First-principles data

## AlN(101̄0) with 1 ML of NH₂ on Al and 1 ML of H on N (1 ML = one per top-layer atom of that element), surface N atom (bonded to 2 H and Al, and to W of the adsorbate; donating an H bond to N; 0.2 Å above the adsorbate-free surface's top heavy atom) beside reacted WF6 (split into F5H2NW (with NH2 from the slab, on N) and F (on Al)), coverage 1.08 × 10¹⁴ cm⁻²
r2SCAN+rVV10 results
remark: other products may be lower
smallest bond length d(N–H): 1.02 Å
longest N–H bond length: 1.04 Å
d_N-Al: 1.92 Å
surface–adsorbate N–W bond length: 2.26 Å
hydrogen-bond distance from the donated H to the N acceptor: 2.04 Å